compound & symmetry & method & result \\
\hline
LaCoAl4 & Cmcm & SevenNet-l3i5 (machine-learned potential) & ΔHf -0.52 eV atom⁻¹ \\
Se8WZr3 & R-3m & r2SCAN+rVV10 & V/N 24.7 A^3/atom \\
Cu2MgSiSSe3 & Cm & PBEsol+U & calculated lowest direct bandgap 1.334 eV \\
Ti5V & Amm2 & vdW-DF2 & DOS within ~0.2 eV of EF 1.323 states/eV per atom \\